Ga2 In2 K1(100) slab (I4/mmm), 11.5 Å slab
functional: DFT (r2SCAN)
remark: doubtful
electronic density of states near the Fermi level (within about 0.2 eV): 0.397 states/eV per atom

rocksalt TiN(110) slab (Fm-3m), 5.9 Å slab
functional: WC
electronic density of states near the Fermi level (within about 0.2 eV): 0.517 states/eV per atom